First-principles data

Compound; Symmetry; System; Theory; Remark; CBM effective mass [m₀]; experiment
CaIrO3-type MgSiO₃; -; +2.4% uniaxial strain parallel to [100]; DFT-r2SCAN; -; 0.38; -
Pb4SnS4Te; I4mm; -; DFT-PBEsol; -; 0.17; -
cubic ordered Zr₀.₇₅Ti₀.₂₅O₂; P-43m; (001) plane strained biaxially by -2.4%; DFT-HSE06; doubtful; 2.17; -
orthorhombic ordered Sr₀.₂₅Ca₀.₇₅TiO₃; Amm2; -; DFT-r2SCAN; doubtful; 0.76; -
tetragonal ordered Mg₀.₅Cd₀.₂₅Hg₀.₂₅Te; I-4; (001) biaxial strain, ε∥ = +3%, ε⊥ = 0; DFT-r2SCAN; -; 0.14; -
NaLiZrF6; P312; -; DFT (LDA); doubtful; 4.98; -
monoclinic Be1 Mg1 Mn2 Te4; Cm; -; DFT-PBEsol; -; 3.47; -
rhombohedral Cl3 Ge1 Rb1; R-3; -; DFT-r2SCAN; -; 1.18; -
triclinic Bi1 F4; P1; -; vdW-DF-C09; -; 0.94; -
monoclinic ordered RbNaLiSb₀.₅P₀.₅; Pm; -; rev-vdW-DF2+U; -; 0.16; -
monoclinic ordered Ga₀.₅Al₀.₅Sb; Cm; -; DFT-r2SCAN; -; 0.11; -
monoclinic Na2 O3 Pd1; C2/m; -; DFT-PBEsol; -; 1.34; -
triclinic C₁₆H₂₂O₈; P-1; at 2 gigapascals; rVV10; doubtful; 6.90; -
triclinic Br6 Ga1 K1; P1; fixed RbGaBr₆ cell; HSEsol; doubtful; 1.85; -
Bi1 Ge1 Sc1 Te4; -; 2D sheet, both in-plane lattice constants changed by +1%; DFT-r2SCAN; -; 0.50; -
rhombohedral Ba6 Mo2 N6 O1; R-3; -; MS-PBEl; -; 1.31; -
3C-AlN; -; shear strain of +3% between the [110] and [001] directions; DFT-r2SCAN; doubtful; 0.37; -
tetragonal ordered Si₀.₇₅Ge₀.₂₅S₂; I-42m; -; TASK; -; 0.58; -
tetragonal B2 Ca1 S4; I4/m; -; rVV10; -; 0.57; -
double perovskite Sr₂CoNbO₆; Fm-3m; -; MGGAC; doubtful; 0.55; -
monoclinic C₂H₆Mg; P2₁/c; -; HSE06+D3; -; 0.47; -
LuSiO; R-3m; +3.38% shear strain between [11-20] and [1-100]; DFT-HSE06; -; 0.26; -
C8H4Cl2N2; C2/c; at 1 GPa; DFT (LDA); -; 3.25; -
MgCl2; -; sheet, +0.5% biaxial strain in its plane; DFT-PBEsol; -; 0.39; -
Tl4HClBr2; P2/m; on the lattice of Cs4HClBr2; DFT-HSE06; doubtful; 0.61; -
Sr2CN2F2; P-3m1; -; optB86b-vdW; -; 0.62; -
tetragonal F1 K3 O4 Se1; I4/mcm; shear strain of +0.75% between the [100] and [001] directions; DFT-PBEsol; -; 0.66; -
chalcopyrite ZnSiP2; I-42d; -; DFT-r2SCAN; -; 0.35; electron mass = 0.11 m_e (300 K, Hall effect)
tetragonal ordered GaP₀.₈₇₅Sb₀.₁₂₅; I-42m; -; TPSS; -; 0.15; -
hexagonal Cd1 Pb1 Se2; P6₃mc; -; DFT-r2SCAN; -; 0.29; -
Rb2Ga2As2O; C2/m; -; DFT-r2SCAN; -; 0.28; -
orthorhombic As1 Ba2 Li3 Sb2 Sr1; Amm2; -; DFT-PBEsol; -; 0.32; -